A C atom (bonded to O and 2 C) of intact adsorbed hexafluoroacetylacetone (enol) on (0001) face of hexagonal-phase La₂O₃ after hydroxylation, with OH at an areal density of 10.0 nm⁻² (surface concentration Γ = 0.83 nm⁻²) was studied in r2SCAN+rVV10 (remark: one of several forms of this termination; the surface is metastable, as it has a lower form; a bond of the surface opens), where its bond length C-O equals 1.30 Å, its shortest bond length C-C equals 1.36 Å, its longest bond length C-C equals 1.52 Å and its height above the adsorbate-free surface's top heavy atom equals 1.9 Å.

A C atom (in C5HF6O2; bonded to O and 2 C; one of 2 alike) of reacted hexafluoroacetylacetone (enol) (split into C5HF6O2 (on Y) and H (on O)) on bare bixbyite Y2O3(111) (coverage 0.52 per nm²) was studied in r2SCAN+rVV10 (remark: other products may be lower), where its bond length C-O equals 1.25 Å, its shortest bond length C-C equals 1.40 Å, its longest bond length C-C equals 1.54 Å and its height above the adsorbate-free surface's top heavy atom equals 1.7 Å.

Within r2SCAN+rVV10, a C atom (in C5O5W; bonded to O and W, and to 3 Ru of the surface) of the adsorbed product of the step W(CO)6 → W(CO)5* + CO* on bare Ru(0001) (coverage 0.99 per nm²) (remark: the product may have lower forms) is found to have a bond length C-O of 1.23 Å, a bond length C-W of 2.20 Å, a shortest bond length C-Ru (to the surface) of 2.05 Å, a longest bond length C-Ru (to the surface) of 2.58 Å and a height above the adsorbate-free surface's top heavy atom of 1.7 Å.

A C atom (bonded to O and 2 C, and to O of the surface) of intact adsorbed hexafluoroacetylacetone (enol) on (111)-oriented bixbyite In₂O₃ with a bare surface (surface concentration Γ = 0.56 nm⁻²) was studied in r2SCAN+rVV10, where its bond length C-O equals 1.45 Å, its shortest bond length C-C equals 1.49 Å, its longest bond length C-C equals 1.54 Å, its bond length C-O (to the surface) equals 1.41 Å and its height above the adsorbate-free surface's top heavy atom equals 1.3 Å.